Computed values

HSE06-D3(BJ)//r2SCAN+rVV10 run on bare Si(111)-(2×2) surface with adatoms, reaction Si2H6(g) → SiH3* + SiH3* (dissociative adsorption; SiH3 goes to the Si adatom and SiH3 to the Si rest atom) at an adatom and the nearest rest atom (bare Si and bare Si), 1.54 nm² cell (remark: r2SCAN+rVV10 missed its lab check on barriers) finished: energy barrier measured from the adsorbed state = 0.48 eV, apparent activation energy (TS relative to the separated reactants) = -0.06 eV, reverse activation barrier E_a(rev) = 2.38 eV, overall reaction barrier, maximum energy rise from any state to a subsequent state = 0.48 eV
ωB97M-V//r2SCAN+rVV10 run on amorphous SiO₂ surface bearing 4.1 OH groups per nm², reaction O-H* + O-Hf(MeCp)2(OMe)* → (O)2Hf(MeCp)2* + MeOH (later ligand exchange; following O-H* + Hf(MeCp)2Me(OMe) → O-Hf(MeCp)2(OMe)* + CH4; the grafted Hf is bonded to one O of the surface), 1.45 nm² cell (remark: r2SCAN+rVV10 missed its lab check on barriers; one patch of a glass that a learned potential made) finished: activation energy barrier (E_a) = 0.89 eV, activation energy of the reverse reaction starting from the adsorbed products = 0.36 eV, maximum uphill energy along the full pathway through desorption, from any state to any later one = 0.98 eV
rev-vdW-DF2//r2SCAN+rVV10 run on α-AlF3(01-12) at its fivefold site, ligand transfer F* + TiCl4 → Cl* + TiFCl3, which hands Cl to a top Al atom (originally bonded to 5 F), 1.92 nm² cell (remark: r2SCAN+rVV10 missed its lab check on barriers; a higher saddle may lie on the way; a lower path may exist; the saddle may be that of another motion) finished: energy barrier from the adsorbed state = 1.04 eV, energy of the transition state relative to the isolated reactants = -0.19 eV, E_a,rev (from the adsorbed products) = -0.01 eV
HSE06-D3(BJ)//r2SCAN+rVV10 run on otherwise H-covered 4H-SiC(112̄0), reaction Br* + H* → HBr(g) (recombinative desorption) at two bonded surface atoms (Si-Br and C-H), 1.07 nm² cell (remark: r2SCAN+rVV10 missed its lab check on barriers; the saddle may be that of another motion) finished: activation energy barrier (E_a) = 3.77 eV, activation energy of the reverse reaction starting from the adsorbed products = 0.07 eV, maximum uphill energy along the full pathway through desorption, from any state to any later one = 4.17 eV
r2SCAN+rVV10 run on β-Si3N4(0001) with 6.0 F and 6.0 NH per nm², etch step (*N)2(*NH)SiF + HF(g) + H2O(g) → (*N)2SiF2···*NH2 + H2O(g) (HF adding across the Si-N back bond (to *NH), with H2O as the proton's relay), 1.50 nm² cell (remark: this method missed its lab check on barriers) finished: activation energy E_a with respect to the adsorbed reactant state = 1.28 eV, E(TS) − E(separated reactants) = 0.21 eV, reverse barrier height measured from the adsorbed product state = 0.44 eV
HSE06-D3(BJ)//r2SCAN+rVV10 run on Si(001)-(2×1):H with one Ge atom in the nearest like top-layer position not directly bonded to the reaction site, which is itself not part of the H coverage, reaction Cl* + H* → HCl(g) (recombinative desorption) at the two atoms of one dimer (Si-Cl and Si-H), 2.36 nm² cell (remark: r2SCAN+rVV10 missed its lab check on barriers; a lower path may exist; no saddle was found) finished: activation energy barrier (E_a) = 3.02 eV
ωB97M-V//r2SCAN+rVV10 run on a-Al₂O₃ with an areal fluorine density of 7.2×10¹⁴ cm⁻², ligand transfer F* + SiHCl(CH3)2 → H* + SiFCl(CH3)2, which hands H to a top Al atom (originally bonded to 2 O and 2 F), 1.11 nm² cell (remark: r2SCAN+rVV10 missed its lab check on barriers; one patch of a glass that a learned potential made; the barrier may be largely the molecule's release from another site; the surface is metastable, as it has a lower form) finished: energy barrier from the adsorbed state = 1.28 eV, energy of the transition state relative to the isolated reactants = 0.37 eV, E_a,rev (from the adsorbed products) = 0.70 eV, effective activation energy E_a,eff (largest uphill climb from any state to a later one, desorption included) = 1.28 eV
rev-vdW-DF2//r2SCAN+rVV10 run on amorphous HfO2 with 6.7 OH per nm², reaction O-H* + MoO2Cl2 → O-MoO2Cl* + HCl (first ligand exchange), 1.19 nm² cell (remark: r2SCAN+rVV10 missed its lab check on barriers; one patch of a glass that a learned potential made; the saddle may be that of another motion) finished: energy barrier measured from the adsorbed state = 0.87 eV, apparent activation energy (TS relative to the separated reactants) = -0.64 eV
rev-vdW-DF2//r2SCAN+rVV10 run on H-covered Ge(001)-2×1, reaction H* + H* → H2(g) (recombinative desorption) at the two atoms of one dimer (Ge-H and Ge-H), 2.56 nm² cell (remark: r2SCAN+rVV10 missed its lab check on barriers) finished: activation energy barrier (E_a) = 1.83 eV, activation energy of the reverse reaction starting from the adsorbed products = 0.92 eV
RPBE//r2SCAN+rVV10 run on clean Cu(111) surface, reaction EtSH → SH* + C2H5* (EtSH = ethanethiol), 0.88 nm² cell (remark: r2SCAN+rVV10 missed its lab check on barriers) finished: reaction barrier from the adsorbed state = 1.06 eV, apparent barrier (transition state vs. separated reactants) = 1.14 eV
rev-vdW-DF2//r2SCAN+rVV10 run on (0001) facet of LaF₃, ligand transfer F* + SiCl4 → Cl* + SiFCl3, which hands Cl to a top La atom (originally bonded to 9 F), 1.33 nm² cell (remark: r2SCAN+rVV10 missed its lab check on barriers; other bonds change too) finished: energy barrier from the adsorbed state = 0.38 eV, energy of the transition state relative to the isolated reactants = -0.04 eV, E_a,rev (from the adsorbed products) = 1.04 eV, effective activation energy E_a,eff (largest uphill climb from any state to a later one, desorption included) = 0.50 eV
optB88-vdW//r2SCAN+rVV10 run on bare TiN(100) slab, reaction hexyne → C6H9* + H* (by C-H scission, with the H going to the surface's N; hexyne = 3-hexyne), 1.16 nm² cell (remark: r2SCAN+rVV10 missed its lab check on barriers) finished: reaction barrier from the adsorbed state = 1.18 eV, apparent barrier (transition state vs. separated reactants) = 0.22 eV
rev-vdW-DF2//r2SCAN+rVV10 run on wurtzite-type CoO(0001) surface with a bridging OH coverage of 5.7 nm⁻² (model of the native oxide of Co), reaction Hf(NEtMe)4 → Hf(NEtMe)3* + NEtMe* (with further changes of bonds; Hf(NEtMe)4 = tetrakis(ethylmethylamido)hafnium), 1.40 nm² cell (remark: r2SCAN+rVV10 missed its lab check on barriers; a higher saddle may lie on the way; includes a rearrangement of the surface; this method nearly closes the oxide's gap) finished: reaction barrier from the adsorbed state = 0.56 eV
optB88-vdW//r2SCAN+rVV10 run on clean W(110) surface, reaction Mo(C6H6)2 → C12H11Mo* + H* (by C-H scission) at a full inhibitor layer of (dimethylamino)trimethylsilane (bound by SiMe3(NMe2) → SiC5H14N* + ½ H2; 2.0 per nm²), 1.48 nm² cell (remark: not checked against measurements; the inhibitors move aside, over an unknown barrier) finished: reaction barrier from the adsorbed state = 1.92 eV
rev-vdW-DF2//r2SCAN+rVV10 run on hydroxylated anatase TiO₂(001), with 4.7 terminal OH per nm², etch step *Ti + *OH + HBr(g) → *Ti-Br + H2O(g) (HBr turning OH into H2O), 1.28 nm² cell (remark: not checked against measurements; a barrierless path may exist; a higher saddle may lie on the way; the saddle covers only a later part of the step) finished: activation energy referenced to the starting configuration of the path = 0.37 eV, energy of the transition state relative to the isolated reactants = -0.18 eV
r2SCAN+rVV10 run on clean Ru(0001) surface, reaction [C6H17N2Si]* + MoO2Cl2 → Cl* + [C6H17N2Si]MoO2Cl* at a full inhibitor layer of bis(dimethylamino)dimethylsilane (bound by SiMe2(NMe2)2 → SiC6H17N2* + ½ H2; 1.9 per nm²), 1.57 nm² cell (remark: not checked against measurements; from a constrained structure, not a true saddle; the adsorbed precursor is ionized, so this holds only at about one per cell) finished: reaction barrier from the adsorbed state = 0.86 eV